{"formula": "tetragonal HoFe2Ge2", "sg": "I4/mmm", "case": "neutral V_Fe defect", "xc": "r2SCAN with the RPA's correction", "RPA-corrected E_f(V_Fe) [eV]": 1.35}
{"formula": "Mn2Fe5Al", "sg": "I4/mmm", "case": "neutral Fe vacancy", "xc": "r2SCAN with the RPA's correction", "RPA-corrected E_f(V_Fe) [eV]": 1.31}